amorphous SiO2 with 4.1 OH per nm², Mo(CO)6 adsorbed on a full inhibitor layer of butanoic acid (bound by nPrCOOH + OH* → C4H7O2* + H2O; 3.4 per nm²), 1.45 nm² cell by transition-state theory on optB88-vdW//r2SCAN+rVV10 (remark: not checked against measurements; one patch of a glass that a learned potential made; the slab has a lower form; with estimated vibrations) -> Arrhenius activation energy of molecular desorption (250 °C) 0.63 eV, log10 of the rate constant of molecular desorption in s⁻¹ (150 °C) 8.9, log10 of the rate constant of molecular desorption in s⁻¹ (250 °C) 10.4, log10 of the rate constant of molecular desorption in s⁻¹ (350 °C) 11.3
Co(CH3CH(CH3)NC(CH3)NC(CH3)CH3) adsorbate on CoSi(100) with mixed Co/Si termination by rev-vdW-DF2 -> shortest bond from adsorbate Co to surface Si 2.17 Å, shortest bond from adsorbate Co to surface Co 2.53 Å, shortest bond from adsorbate C to surface Si 1.98 Å, shortest bond from adsorbate N to surface Co 1.95 Å, longest C-C bond length within the adsorbate 1.53 Å, longest Co-N bond length within the adsorbate 2.03 Å
non-crystalline Ga-Zn oxide of metal composition Ga:Zn = 1:1, Zn atom (neighbours O at 1.92, 1.98 and 1.99 Å; nearest metal Ga at 2.73 Å; 1.93 Å from the defect) at an O vacancy (charge +1; the missing O was bonded to 1 Ga and 3 Zn; nearest metals Zn at 1.9 Å, Zn at 1.9 Å, Ga at 2.0 Å, Zn at 2.1 Å and Zn at 3.7 Å) by HSE06 on r2SCAN geometries (remark: not checked against measurements; a learned potential made the glass; the isotropic part lacks core polarization; this form is never the stable one in HSE06) -> isotropic ⁶⁷Zn hyperfine coupling 140 MHz, principal ⁶⁷Zn hyperfine value (smallest in size) 133 MHz, principal ⁶⁷Zn hyperfine value (middle in size) 135 MHz, principal ⁶⁷Zn hyperfine value (largest in size) 152 MHz
cubic indium monoarsenide (F-43m), S incorporated on the As sublattice (S_{As}) by r2SCAN+rVV10 with HSE06 band edges + a hydrogenic model with r2SCAN's band mass (remark: spin-orbit coupling matters here, and is left out; this method missed its lab check) -> transition level above valence band (+1/0) 0.42 eV, transition level below conduction band (+1/0) 0.00 eV
BaSnO3 perovskite, stress-free, space group I4/mcm, pseudocubic axes a ≤ b ≤ c by GGA-PBEsol (remark: not checked against measurements; its symmetry isn't settled) -> mean bond angle at the anions that join octahedra 175.4 degrees
bare (0001) face of ruthenium, reaction HfCl4 → HfCl3* + Cl* at a full inhibitor layer of pyridine (bound by pyridine → pyridine*; 2.5 per nm²), 1.57 nm² cell, gas at 10 Pa by transition-state theory on r2SCAN+rVV10 (remark: not checked against measurements; the inhibitors move aside, over an unknown barrier; the product can fall back, so it assumes a further step that takes 1 s; with estimated vibrations) -> log10 of the net rate per site in s⁻¹, ignoring competing reactions (150 °C) 4.2, log10 of the net rate per site in s⁻¹, ignoring competing reactions (250 °C) 4.1, log10 of the net rate per site in s⁻¹, ignoring competing reactions (350 °C) 3.0
*TiBr4 + *SiI3 → *TiBr3 + *SiBrI3 on Si-terminated C54-type TiSi2(111) by rev-vdW-DF2 (remark: further bonds break past the saddle) -> Ti-Br distance in the transition state (breaking bond) 2.85 Å, Br-Si distance in the transition state (forming bond) 2.58 Å, magnitude of the transition state's imaginary frequency (rigid slab) 17 cm-1, net Bader charge on the adsorbate in the transition state -0.82 e, zero-point correction to the forward barrier -0.01 eV
Si36O75H6 model of amorphous SiO2 with a 1:6 OH-to-Si ratio, one Kr atom, at one cell's lowest site, centred 3.16 Å from the nearest atom of the undisturbed glass, closest contact Kr to O 3.23 Å by rev-vdW-DF2 on r2SCAN+rVV10 geometries (remark: not checked against measurements; the glass is a bond-switching model) -> solution energy (from the free gas, negative if bound) -0.14 eV
elementary step SiClN(CH3)2* → SiN(CH3)2* + Cl* at the Ni/Si-terminated (111) surface of NiSi by harmonic transition-state theory on r2SCAN+rVV10//rev-vdW-DF2 (remark: the same calculation in rev-vdW-DF2 missed its lab check on barriers; the surface itself rearranges) -> log10 of the forward rate constant in s⁻¹ (200 °C) 6.2, log10 of the forward rate constant in s⁻¹ (300 °C) 7.4, log10 of the forward rate constant in s⁻¹ (400 °C) 8.2
gaseous InF3, name: indium trifluoride by CCSD(T)//ωB97X-D3(BJ) (remark: not checked against measurements) -> vertical ionization energy 14.33 eV, adiabatic ionization energy 13.24 eV, vertical electron affinity 1.40 eV, adiabatic electron affinity 2.45 eV, anion vertical detachment energy 3.58 eV
hafnium zirconate (Pc), C-Ta pair (C_{O}–Ta_{Hf}), polar orthorhombic phase, Hf and Zr in alternate (001) planes, charge -1, at a 4-fold site of O, C1 symmetry, local vibrational mode: the only one, mainly a stretch of Ta-C by PBEsol at r2SCAN's lattice (remark: its lab check passed, but had no case like this) -> harmonic wavenumber 893 cm-1
amorphous InGaZnO4 generated with a cooling rate of 3 K/ps, O atom (bonded to 2 In, 1 Ga and 1 Zn; 3.06 Å from the defect) at interstitial H (charge +1; as a hydroxyl; nearest metals Zn at 2.4 Å, In at 2.6 Å, In at 2.7 Å, In at 2.8 Å and In at 2.8 Å) by r²SCAN (remark: such values missed their lab check; a learned potential made the glass) -> quadrupole coupling C_Q of ¹⁷O -2.68 MHz, field-gradient asymmetry η 0.55